First-principles data

A Ti-for-W substitution (TiW) in WMn4Ru (space group F-43m) (substitution level 1/4) was studied in MS1 (remark: doubtful: it includes the strain energy of another functional's geometry), where its substitution energy E_sub equals -0.51 eV.

A neutral Ir-on-Cr antisite defect (IrCr) in MoCr4Ir (space group F-43m) (24-atom supercell) was studied in HLE17, where its mean density of states in a window of roughly ±0.4 eV centred on E_F equals 1.054 states/eV per atom.

When bulk SrTiO3 (cubic perovskite, Pm-3m) is measured, the band gap is 3.3 eV (indirect, approximate). Within MS0, SrTiO3(10-11) (space group R-3) (17.8 Å thick layer) is found to have a calculated energy band gap of 3.82 eV.

Ti2VGe2(100) (space group P4/mbm) (9.8 Å thick layer) was studied in BEEF-vdW, where its mean density of states in a window of roughly ±0.2 eV centred on E_F equals 0.810 states/eV per atom, its spin polarization ratio near the Fermi energy equals -10.21 % and its largest local spin magnetic moment μ_spin equals 1.507 μ_B.